Computed values

DD-r2SCAN run on h-BN (P63/mmc), B on N's site, net spin 1 μB at charge -1 and 0 μB at charge -2 (remark: such values missed their lab check) finished: vertical emission energy if radiative (electron capture at charge -1) = 0.41 eV, vertical photoionization energy (electron release from charge -2) = 2.62 eV, vertical emission energy if radiative (hole capture at charge -2) = 4.12 eV, vertical photoionization energy (hole release from charge -1) = 6.32 eV
DD-r2SCAN run on hafnon (HfSiO4), Zn_Hf center, overall spin moment 1 μB when the defect charge is -1, 0 μB when it is -2 (remark: one charge is never the lowest (negative U); such values missed their lab check) finished: vertical emission energy if radiative (electron capture at charge -1) = 5.26 eV, vertical photoionization energy (electron release from charge -2) = 7.91 eV, vertical emission energy if radiative (hole capture at charge -2) = 0.67 eV, vertical photoionization energy (hole release from charge -1) = 3.33 eV
r2SCAN run on MgO (Fm-3m), Hg on Mg's site, net spin 1 μB at charge +1 and 0 μB at charge 0 (remark: such energies were too low in their lab check) finished: vertical emission energy if radiative (electron capture at charge +1) = 4.22 eV, vertical photoionization energy (hole release from charge +1) = 1.48 eV
HISS run on Si-I, Zn_Si-Al_Si associate, overall spin moment 1 μB when the defect charge is 0, 0 μB when it is -1 (remark: such values missed their lab check) finished: vertical emission energy if radiative (electron capture at charge 0) = 0.97 eV, vertical photoionization energy (hole release from charge 0) = 0.45 eV
DD-r2SCAN run on cubic Y2O3 (Ia-3), Bi on Y's site, on the Y site with 6 O neighbours at a mean 2.28 Å, net spin 0 μB at charge 0 and 1 μB at charge -1 (remark: one charge is never the lowest (negative U); such values missed their lab check) finished: vertical emission energy if radiative (electron capture at charge 0) = 0.19 eV, vertical photoionization energy (electron release from charge -1) = 2.82 eV
HISS run on baddeleyite-type HfO2, V_O-Y_Hf associate, on O bonded to 3 Hf at 2.08 Å on average, magnetization 0 μB per cell at charge +1 and 1 μB per cell at charge 0, not the lowest-energy form at charge 0 (remark: such values missed their lab check) finished: vertical emission energy if radiative (electron capture at charge +1) = 0.63 eV, vertical photoionization energy (electron release from charge 0) = 3.42 eV
HSE06 run on C (Fd-3m), Ag_C center, overall spin moment 1 μB when the defect charge is +2, 2 μB when it is +1 (remark: the spin is unsure; such energies were too low in their lab check) finished: vertical emission energy if radiative (electron capture at charge +2) = 4.72 eV, vertical photoionization energy (electron release from charge +1) = 5.08 eV, vertical emission energy if radiative (hole capture at charge +1) = 0.22 eV, vertical photoionization energy (hole release from charge +2) = 0.57 eV
DD-r2SCAN run on β-Ga2O3, Mo_Ga center, 6-coordinate Ga site, mean Ga–O bond length 2.00 Å, spin-only moments 1 μB (charge +2) and 2 μB (charge +1) (remark: the host also self-traps holes; such values missed their lab check) finished: vertical emission energy if radiative (hole capture at charge +1) = 1.46 eV, vertical photoionization energy (hole release from charge +2) = 3.61 eV
DD-r2SCAN run on wurtzite GaN, Mn_Ga-Ge_Ga associate, overall spin moment 3 μB when the defect charge is +2, 4 μB when it is +1 (remark: the pair isn't bound at some charges; such values missed their lab check) finished: vertical emission energy if radiative (electron capture at charge +2) = 2.38 eV, vertical photoionization energy (electron release from charge +1) = 3.66 eV, vertical photoionization energy (hole release from charge +2) = 1.31 eV
HSE06 run on InGaZnO4 (P2/m), Sn on Ga's site next to a vacancy of In, with its cations ordered, on the In site with 6 O neighbours at a mean 2.19 Å, net spin 2 μB at charge 0 and 1 μB at charge -1 (remark: one charge is never the lowest (negative U); the same atoms are lower as another defect; such energies were too low in their lab check) finished: vertical emission energy if radiative (electron capture at charge 0) = 0.81 eV, vertical photoionization energy (electron release from charge -1) = 2.96 eV, vertical emission energy if radiative (hole capture at charge -1) = 0.05 eV, vertical photoionization energy (hole release from charge 0) = 2.21 eV
r2SCAN run on zinc-blende GaAs (F-43m), interstitial Fe, net spin 4 μB at charge +2 and 3 μB at charge +1, in a metastable form at charge +1 (remark: such energies were too low in their lab check) finished: vertical emission energy if radiative (electron capture at charge +2) = 0.67 eV, vertical photoionization energy (electron release from charge +1) = 0.94 eV, vertical photoionization energy (hole release from charge +2) = 0.29 eV
r2SCAN run on zincblende Si0.5Ge0.5 (F-43m), O_i-H_i associate, ordered compound, not a random alloy, M_tot(q = +1) = 0 μB, M_tot(q = 0) = 1 μB, q = +1 in a local, not global, energy minimum (remark: one charge is never the lowest (negative U); such energies were too low in their lab check) finished: vertical emission energy if radiative (electron capture at charge +1) = 0.11 eV, vertical photoionization energy (hole release from charge +1) = 0.66 eV
r2SCAN run on alpha-quartz SiO2, K_i-C_O associate, overall spin moment 0 μB when the defect charge is +3, 1 μB when it is +2 (remark: it has rearranged away from the named sites; the same atoms are lower as another defect; a lower electronic state was found; the pair isn't bound at some charges; an unsure charge correction; such energies were too low in their lab check) finished: vertical emission energy if radiative (electron capture at charge +3) = 4.38 eV, vertical photoionization energy (hole release from charge +3) = 2.23 eV
r2SCAN run on anatase (TiO2), Mg_Ti center, overall spin moment 2 μB when the defect charge is +2, 1 μB when it is +1 (remark: the same atoms are lower as another defect; one charge would lose its carrier to a band; such energies were too low in their lab check) finished: vertical emission energy if radiative (electron capture at charge +2) = 1.53 eV
DD-r2SCAN run on sapphire (Al2O3), V_O-Ga_Al associate, spin-polarized, total moment 0 μB at charge state +2 and 1 μB at charge state +1, not the lowest-energy structure but a metastable one at charge state +1 (remark: one charge is never the lowest (negative U); such values missed their lab check) finished: vertical emission energy if radiative (electron capture at charge +2) = 4.03 eV, vertical photoionization energy (electron release from charge +1) = 7.21 eV, vertical emission energy if radiative (hole capture at charge +1) = 2.94 eV, vertical photoionization energy (hole release from charge +2) = 6.12 eV
HISS run on sphalerite (ZnS), P_S center, overall spin moment 1 μB when the defect charge is 0, 0 μB when it is -1 (remark: such values missed their lab check) finished: vertical emission energy if radiative (electron capture at charge 0) = 2.13 eV, vertical photoionization energy (electron release from charge -1) = 3.33 eV, vertical emission energy if radiative (hole capture at charge -1) = 0.60 eV, vertical photoionization energy (hole release from charge 0) = 1.80 eV
HISS run on monoclinic ZrO2, Au_Zr center, overall spin moment 1 μB when the defect charge is 0, 0 μB when it is -1 (remark: one charge is never the lowest (negative U); the host also self-traps holes; such values missed their lab check) finished: vertical emission energy if radiative (hole capture at charge -1) = 0.20 eV, vertical photoionization energy (hole release from charge 0) = 3.24 eV
HSE06 run on 4H-SiC (P6_3mc), Si_C-Mg_Si associate, quasi-cubic (k) C and Si sites, total magnetic moment 2 μ_B for q = +2 and 1 μ_B for q = +1, metastable configuration for q = +1 (remark: one charge is never the lowest (negative U); it has rearranged away from the named sites; such energies were too low in their lab check) finished: vertical emission energy if radiative (electron capture at charge +2) = 0.80 eV, vertical photoionization energy (electron release from charge +1) = 1.51 eV, vertical emission energy if radiative (hole capture at charge +1) = 1.63 eV, vertical photoionization energy (hole release from charge +2) = 2.34 eV
r2SCAN run on ordered Hf0.5Zr0.5O2 (Pc), Ge_Hf center, overall spin moment 1 μB when the defect charge is -1, 0 μB when it is -2 (remark: one charge is never the lowest (negative U); such energies were too low in their lab check) finished: vertical emission energy if radiative (electron capture at charge -1) = 0.42 eV, vertical photoionization energy (electron release from charge -2) = 2.72 eV
r2SCAN run on rhombohedral LaAlO3 (R-3c), vacancy of O, net spin 0 μB at charge +2 and 1 μB at charge +1 (remark: such energies were too low in their lab check) finished: vertical emission energy if radiative (electron capture at charge +2) = 0.49 eV, vertical photoionization energy (electron release from charge +1) = 2.79 eV, vertical emission energy if radiative (hole capture at charge +1) = 1.60 eV, vertical photoionization energy (hole release from charge +2) = 3.90 eV
HSE06 run on zincblende GaP (F-43m), Si_P center, overall spin moment 1 μB when the defect charge is 0, 0 μB when it is -1 (remark: such energies were too low in their lab check) finished: vertical emission energy if radiative (electron capture at charge 0) = 1.91 eV, vertical photoionization energy (hole release from charge 0) = 0.35 eV
DD-r2SCAN run on bixbyite In2O3, Ru_In center, 6-coordinate In site, mean In–O bond length 2.18 Å, spin-only moments 3 μB (charge +2) and 2 μB (charge +1) (remark: the host also self-traps holes; such values missed their lab check) finished: vertical emission energy if radiative (hole capture at charge +1) = 1.03 eV, vertical photoionization energy (hole release from charge +2) = 2.55 eV
HISS run on beta-Si3N4, H_i-Si_N associate, on N bonded to 3 Si at 1.74 Å on average, magnetization 0 μB per cell at charge +2 and 1 μB per cell at charge +1, not the lowest-energy form at charge +2 (remark: one charge is never the lowest (negative U); the pair isn't bound at some charges; such values missed their lab check) finished: vertical emission energy if radiative (electron capture at charge +2) = 2.84 eV, vertical photoionization energy (electron release from charge +1) = 6.26 eV, vertical emission energy if radiative (hole capture at charge +1) = 0.36 eV, vertical photoionization energy (hole release from charge +2) = 3.79 eV
DD-r2SCAN run on tetragonal SrTiO3, Co_Ti center, spin-polarized, total moment 3 μB at charge state 0 and 4 μB at charge state -1, not the lowest-energy structure but a metastable one at charge state 0 (remark: depends on the cell's size; may include a distortion of the host itself; such values missed their lab check) finished: vertical emission energy if radiative (electron capture at charge 0) = 1.65 eV, vertical photoionization energy (hole release from charge 0) = 2.10 eV
HISS run on hexagonal La2O3, Bi_La center, overall spin moment 1 μB when the defect charge is -1, 0 μB when it is -2 (remark: one charge is never the lowest (negative U); the same atoms are lower as another defect; such values missed their lab check) finished: vertical emission energy if radiative (electron capture at charge -1) = 0.35 eV, vertical photoionization energy (electron release from charge -2) = 2.84 eV
HISS run on zincite (ZnO), Pt_Zn center, overall spin moment 2 μB when the defect charge is +2, 1 μB when it is +1 (remark: the spin is unsure; such values missed their lab check) finished: vertical emission energy if radiative (electron capture at charge +2) = 1.28 eV, vertical photoionization energy (electron release from charge +1) = 3.33 eV, vertical emission energy if radiative (hole capture at charge +1) = 0.13 eV, vertical photoionization energy (hole release from charge +2) = 2.18 eV
DD-r2SCAN run on cubic BAs (F-43m), Ge_B center, overall spin moment 0 μB when the defect charge is +1, 1 μB when it is 0 (remark: such values missed their lab check) finished: vertical emission energy if radiative (electron capture at charge +1) = 0.06 eV, vertical photoionization energy (electron release from charge 0) = 0.11 eV, vertical emission energy if radiative (hole capture at charge 0) = 1.77 eV, vertical photoionization energy (hole release from charge +1) = 1.82 eV